Calculated properties

compound  case  method  remark  stable charge across the gap of Si0.75Ge0.25 [e]
O vacancy near the SiO2/Si0.75Ge0.25(001) interface, Si0.75Ge0.25 coherently strained to Si  z = 0.7 Å into a-SiO2 (z = 0 at interface 2), bonding neighbors: 2 Si  HISS  one site in one model; shallow levels aren't counted  0.00